DFT results

formula  case  functional  remark  magnitude of the change on doping in the vacuum-level step [eV]
unsupported 6-cation-layer ZrO2 (-111) slab cleaved from the monoclinic P21/c phase  both faces carrying 2 H2O each, Gd-doped (2 Gd for Zr, 1 V_O) per 44 Å² cell, dopants in the middle of the film  r²SCAN on r²SCAN+rVV10 geometries  not checked against measurements; sensitive to the arrangement of H  0.47